According to r²SCAN+rVV10, 1L α-In2Se3 (at -4% biaxial strain, uniform polarization reversal at fixed lattice, starting with the fourfold metal below and sixfold above, s is the path length over all atoms) (remark: not checked against measurements) has an electrostatic potential step at s = 2.93 Å (vacuum above minus below) of -0.05 V, an electrostatic potential step at s = 3.38 Å (vacuum above minus below) of 0.33 V, an electrostatic potential step at s = 3.85 Å (vacuum above minus below) of 0.79 V, an electrostatic potential step at s = 4.29 Å (vacuum above minus below) of 1.09 V, an electrostatic potential step at s = 4.69 Å (vacuum above minus below) of 1.28 V and an electrostatic potential step at s = 5.08 Å (vacuum above minus below) of 1.38 V.